First-principles data

r²SCAN predicts that orthorhombic Al4NiSc in Cmcm, orthorhombic has a shear modulus of 64.7 GPa, a Young's modulus of 161 GPa, a Poisson ratio of 0.25, a density of 3.66 g/cm³, a hydrostatic bulk modulus of 106 GPa and a universal anisotropy index of 0.54.
r²SCAN + SOC predicts that triclinic C16H12BF4FeNO2 in P-1, triclinic has a valence spin splitting of 0.00 meV, a valence spin splitting coefficient α of 0.00 eV Å, a conduction spin splitting of 0.00 meV and a conduction spin splitting coefficient α of 0.00 eV Å.
r²SCAN gives HfV4S8 in P63/mmc a volume of 17.6 Å³ per atom.
r²SCAN gives Pr3Cu4Sn4 in Immm a permittivity at 633 nm (ε1) of 7.7 and a permittivity at 633 nm (ε2) of 18.
r²SCAN gives monoclinic Pt7Zn3 in C2/m, monoclinic a mean Bader basin volume (Pt) of 16.7 Å³ and a mean Bader basin volume (Zn) of 9.9 Å³.
r²SCAN gives tetragonal MoRu4Zr5 in P4/mmm, tetragonal a bulk modulus of 184 GPa.
r²SCAN gives NbCu2Zn3 in P4/mmm a shear modulus of 61.8 GPa, a Young's modulus of 162 GPa, a Poisson ratio of 0.31, a density of 8.49 g/cm³, a hydrostatic bulk modulus of 144 GPa and a universal anisotropy index of 1.9.
r²SCAN gives orthorhombic CeScSi3 in Cmcm, orthorhombic an electrons per atom (filled shells, Si 3p) of 2.9 and a band centre from the Fermi level (filled shells, Si 3p) of -3.73 eV.